Computed values

Compound; Symmetry; Case; Theory; Remark; Result
rhombohedral Mn2InTaO6; R3; at 300 K; r²SCAN+U; -; "phonon thermal conductivity 5.4 W/m-K; isotopically pure κ_ph 5.4 W/m-K; phonon thermal conductivity for a grain size of 100 nm 3.3 W/m-K; lattice component of thermal diffusivity 1.9 mm²/s; C_V per unit volume 2.78 MJ/(m³ K); heat-capacity-weighted anharmonic phonon linewidth as a percentage of frequency 3.0"
monoclinic LaAs2P3; P21/m; at 600 K; DFT-r2SCAN; -; "median group velocity of heat-carrying phonons along the direction of highest thermal conductivity 2.3 km s⁻¹; median τ_ph (heat carriers, highest-κ direction) 4.2 ps"
trigonal BaB12H12; P31c; -; DFT-r2SCAN; -; "upper limit of the phonon spectrum 2594 cm-1; average phonon frequency ⟨ω⟩ 1014 cm-1; equivalent Debye temperature for the first phonon frequency moment 1945 K; width of the largest phonon bandgap 1438 cm-1; vibrational zero-point energy 188.5 meV per atom; mass-specific isochoric heat capacity at 298 K 0.789 J g⁻¹ K⁻¹"
monoclinic ZnZrNb2O8; P2; -; DFT-r2SCAN; -; "mean Zn on-site force constant 109 N/m; mean Zr on-site force constant 314 N/m; mean Nb on-site force constant 496 N/m; mean O on-site force constant 214 N/m"
monoclinic MgWO4; C2/c; -; r²SCAN+rVV10; -; "per-axis rms displacement of Mg atoms from equilibrium at 0 K 0.053 Å; per-axis rms displacement of W atoms from equilibrium at 0 K 0.028 Å; per-axis rms displacement of O atoms from equilibrium at 0 K 0.056 Å"
α-Hf2O(PO4)2; C2/m; at 600 K; DFT-r2SCAN; -; "50% quantile of the κ_L-weighted phonon frequency distribution for a 100 nm grain size 68 cm-1; 90% quantile of the κ_L-weighted phonon frequency distribution for a 100 nm grain size 227 cm-1"
tetragonal Pt5TlAs; P4/mmm; -; r²SCAN + spin-orbit coupling; The undoped crystal's own electrons and holes change the coefficient by 10 μV/K or more up to 10²⁰ per cm³ at 300 K, up to 10²¹ at 600 K and up to 10²¹ at 900 K, and the second set's often at heavier doping and lower temperature too. Those values, of which some even have their sign reversed, hang on the overlap, and on giving electrons and holes the same relaxation time. r2SCAN can close a real gap. HSE06 gives these bands no gap; "intrinsic Seebeck coefficient at room temperature -2 μV K⁻¹; intrinsic Seebeck coefficient at 600 K -4 μV K⁻¹; intrinsic Seebeck coefficient at 900 K -8 μV K⁻¹"
triclinic Y11Nb3O24; P1; -; DFT-r2SCAN; -; static dielectric constant 23.4